| Crystal | System | Method | Remark | Result |
|---|---|---|---|---|
| gaseous GeHI3 | name: triiodogermane | PBE0-D3(BJ)//ωB97X-D3(BJ) | not checked against measurements | adiabatic ionization energy (the cation is rearranged) 9.02 eV; adiabatic electron affinity 2.20 eV |
| gaseous AlMe(nPr) | name: methyl(propyl)aluminium | B2GP-PLYP-D3(BJ)//ωB97X-D3(BJ) | - | adiabatic ionization energy 5.89 eV |
| gaseous Zn(NEt2) | name: (diethylamido)zinc | PBE0-D3(BJ)//ωB97X-D3(BJ) | not checked against measurements; the ion is at best metastable | adiabatic ionization energy 6.96 eV |
| gaseous BMe(PH3) | name: methyl(phosphine)boron | ωB97M-V//ωB97X-D3(BJ) | not checked against measurements; a ground state's spin is unsure; a structure keeps a stray imaginary mode | adiabatic ionization energy (the cation is rearranged) 5.65 eV |
| gaseous MnOBr2 | name: dibromooxomanganese | B2GP-PLYP-D3(BJ)//ωB97X-D3(BJ) | not checked against measurements; spin-contaminated | adiabatic ionization energy (the cation is rearranged) 9.37 eV; vertical electron affinity 3.35 eV; adiabatic electron affinity 3.93 eV |
| gaseous YF | name: yttrium monofluoride | r2SCAN-D4//ωB97X-D3(BJ) | - | adiabatic ionization energy 6.19 eV |
| gaseous HCNH | name: iminomethyl radical | r2SCAN-D4//ωB97X-D3(BJ) | - | adiabatic ionization energy 7.31 eV |
| gaseous ZnMeI | name: iodo(methyl)zinc | r2SCAN-D4//ωB97X-D3(BJ) | not checked against measurements | adiabatic ionization energy 9.33 eV; adiabatic electron affinity 0.47 eV |
| gaseous BMe2(NEt2) | name: (diethylamino)dimethylborane | B2GP-PLYP-D3(BJ)//ωB97X-D3(BJ) | not checked against measurements | adiabatic ionization energy 8.21 eV |
| gaseous Pt(CO) | name: carbonylplatinum | PBE0-D3(BJ)//ωB97X-D3(BJ) | - | adiabatic ionization energy 9.17 eV |
| gaseous RuFCl2 | name: dichlorofluororuthenium | r2SCAN-D4//ωB97X-D3(BJ) | not checked against measurements; a ground state's spin is unsure | adiabatic ionization energy 9.58 eV |
| gaseous Pt(CO)4 | name: tetracarbonylplatinum | r2SCAN-D4//ωB97X-D3(BJ) | - | adiabatic ionization energy 8.48 eV |